Calculated properties

CrIr5 (P-62m), (10-10) surface, 8.1 Å film by PBEsol -> magnetic moment 0.14 μB per atom
cubic SnZnCoRh(110) surface (F-43m), 4.3 Å film by HISS (remark: doubtful) -> work function 4.45 eV